{"compound": "zinc-blende CdS", "space_group": "F-43m", "system": "+1.5% biaxial strain in the (111) plane", "method": "DFT-PBE", "lowest optical phonon at the zone centre (negative if imaginary) [cm⁻¹]": 207.9}
{"compound": "magnesium zinc oxide (Mg2ZnO3)", "space_group": "P-3m1, no. 164", "method": "DFT-PBEsol", "lowest optical phonon at the zone centre (negative if imaginary) [cm⁻¹]": 107.8, "mean electronic relative permittivity": 3.518, "long-wavelength refractive index (mean over directions)": 1.876, "birefringence (extraordinary less ordinary index)": 0.002}
{"compound": "sodium scandium oxide (NaScO2)", "space_group": "I4_1/amd, no. 141", "system": "at a pressure of 4.5 GPa", "method": "DFT-PBEsol", "lowest optical phonon at the zone centre (negative if imaginary) [cm⁻¹]": 143.7, "mean electronic relative permittivity": 4.235, "long-wavelength refractive index (mean over directions)": 2.058, "birefringence (extraordinary less ordinary index)": 0.006}
{"compound": "Li3N", "space_group": "P6/mmm", "system": "+0.5% biaxial strain in the (0001) plane", "method": "DFT-PBEsol", "remark": "doubtful", "lowest optical phonon at the zone centre (negative if imaginary) [cm⁻¹]": -88.13, "mean electronic relative permittivity": 5.979, "long-wavelength refractive index (mean over directions)": 2.445, "observed": "unstrained Li3N (P6/mmm): refractive index = 2.12 (at 589 nm, only one index listed)"}
{"compound": "cuprite Cu2O", "system": "[111] axis strained uniaxially by -1.5%", "method": "PET-OMat-S (machine-learned potential)", "lowest optical phonon at the zone centre (negative if imaginary) [cm⁻¹]": 30.63}
{"compound": "Ni3ISn2N", "space_group": "R3m, no. 160", "method": "MACE-MPA-0 (machine-learned potential)", "lowest optical phonon at the zone centre (negative if imaginary) [cm⁻¹]": 29.32}
{"compound": "ordered GaP0.5As0.5", "space_group": "P3m1, no. 156", "system": "at a pressure of 1.5 GPa", "method": "GFN1-xTB (tight binding)", "lowest optical phonon at the zone centre (negative if imaginary) [cm⁻¹]": 56.82}
{"compound": "SnSi2C3", "space_group": "P3m1", "system": "-1% biaxial strain in the (0001) plane", "method": "DFT-PBE", "lowest optical phonon at the zone centre (negative if imaginary) [cm⁻¹]": 119.5}
{"compound": "SnPb3", "space_group": "P-4m2", "method": "PET-MAD-S 1.6 (machine-learned potential)", "lowest optical phonon at the zone centre (negative if imaginary) [cm⁻¹]": 11.35}
{"compound": "TiTaW6", "space_group": "Pmmm", "method": "EAM (force field)", "lowest optical phonon at the zone centre (negative if imaginary) [cm⁻¹]": 110.2}
{"compound": "In2TlAlSbAs3", "space_group": "Cm", "method": "MACE-MPA-0 (machine-learned potential)", "lowest optical phonon at the zone centre (negative if imaginary) [cm⁻¹]": 30.12}
{"compound": "GaBP2", "space_group": "P-4m2, no. 115", "method": "DFT-r2SCAN", "lowest optical phonon at the zone centre (negative if imaginary) [cm⁻¹]": 92.01}
{"compound": "AlN", "space_group": "P-6m2", "method": "rev-vdW-DF2", "lowest optical phonon at the zone centre (negative if imaginary) [cm⁻¹]": -254.2}
{"compound": "MgB2HfO6", "space_group": "R-3, no. 148", "method": "DFT-PBEsol", "lowest optical phonon at the zone centre (negative if imaginary) [cm⁻¹]": 163.6, "mean electronic relative permittivity": 3.507, "long-wavelength refractive index (mean over directions)": 1.873, "birefringence (extraordinary less ordinary index)": -0.133}
{"compound": "hcp Ta", "method": "PET-OMat-S (machine-learned potential)", "lowest optical phonon at the zone centre (negative if imaginary) [cm⁻¹]": -68.20}
{"compound": "Hg2SSe", "space_group": "P-4m2", "method": "MACE-MPA-0 (machine-learned potential)", "lowest optical phonon at the zone centre (negative if imaginary) [cm⁻¹]": 16.94}
{"compound": "lead fluoride (PbF2)", "space_group": "Fm-3m, no. 225", "method": "DFT-PBE", "lowest optical phonon at the zone centre (negative if imaginary) [cm⁻¹]": 98.56, "mean electronic relative permittivity": 3.287, "long-wavelength refractive index (mean over directions)": 1.813, "birefringence (extraordinary less ordinary index)": 0.000, "observed": "electronic permittivity = 2.9 (fluorite, approximate value), refractive index = 1.767 (CaF2 type, at 589 nm)"}
{"compound": "Ca3GeSe4", "space_group": "Pmmm", "method": "DFT-PBEsol", "lowest optical phonon at the zone centre (negative if imaginary) [cm⁻¹]": -86.69}
{"compound": "In4AsN3", "space_group": "P-43m, no. 215", "method": "MACE-MPA-0 (machine-learned potential)", "lowest optical phonon at the zone centre (negative if imaginary) [cm⁻¹]": 81.47}
{"compound": "FeCoNi2", "space_group": "Pmma", "method": "EAM (force field)", "lowest optical phonon at the zone centre (negative if imaginary) [cm⁻¹]": 116.2}
{"compound": "GePb5C2", "space_group": "R3m", "method": "PET-MAD-S 1.6 (machine-learned potential)", "lowest optical phonon at the zone centre (negative if imaginary) [cm⁻¹]": 12.31}
{"compound": "CuInC2O6", "space_group": "R-3, no. 148", "method": "DFT-PBEsol", "lowest optical phonon at the zone centre (negative if imaginary) [cm⁻¹]": 89.03}
{"compound": "yttrium scandium gallium nitride (YSc2GaN4)", "space_group": "Cm, no. 8", "method": "PET-OMat-S+D3(BJ) (machine-learned potential)", "lowest optical phonon at the zone centre (negative if imaginary) [cm⁻¹]": 110.9}
{"compound": "cesium iron sulfide (Cs2FeS2)", "space_group": "Ibam, no. 72", "method": "PET-OMat-S (machine-learned potential)", "lowest optical phonon at the zone centre (negative if imaginary) [cm⁻¹]": 32.56}